First-principles data

Task: estimate the hybrid DFT (HSE06) result for P substituting for N in β-TaNO (P21/c) (4.17% P).
Answer: lattice constant a 4.990 Å, lattice constant b 5.053 Å, lattice constant c 5.208 Å, mean distance from the doped site to its 4 nearest neighbours 2.361 Å and change in volume per atom 1.763 %

Q: What does DFT-PBEsol give for cobalt gallium germanide (Co2Ga2Ge) (P-3m1)?
A: The elastic constant C33 is 307.5 GPa, the elastic constant C44 is 76.90 GPa, the Poisson's ratio (Hill average) is 0.290, the longitudinal speed of sound in a polycrystal is 5.705 km/s, the transverse speed of sound in a polycrystal is 3.102 km/s and the elastic Debye temperature is 435.9 K.

Task: estimate the PET-OMAD-S (machine-learned potential) result for neutral Zn_Si in yttrium palladium zinc silicide (Y3PdZn3Si2) (P31m) (vs. pure elements, 27 atoms/cell).
Answer: formation energy 1.19 eV

Q: What does DFT (r2SCAN) give for Cu (Fm-3m)?
A: The lattice constant a is 3.580 Å.
When it is measured, a = 3.61 Å (fcc, 298 K).

Task: estimate the HSEsol result for a two-dimensional crystal of Mn2SSe2 (R-3m) (2 ML).
Answer: largest spin moment on one atom 4.233 μB

Q: What does DD-r2SCANH give for P_S (site 1 of 5) in Cu2Ba3Cs2Sb2S10 (P-1) (1/20 substitution)?
A: The calculated gap between filled and empty levels is 1.678 eV, the net spin moment of the cell is 1 μB and the largest spin moment on one atom is 0.221 μB.

Q: What does rVV10 give for TaZr2SeS4Te (Cm)?
A: The bulk modulus is 35 GPa.

Task: estimate the DFT (r2SCAN) result for a slab model of the (001) surface of Pd4Ni intermetallic (approx. thickness: 9 Å, orientation: {100} (parent cubic basis)).
Answer: density of states within about 0.2 eV of the Fermi level 1.064 states/eV per atom, spin polarisation near the Fermi level -46.64 % and largest spin moment on one atom 1.052 μB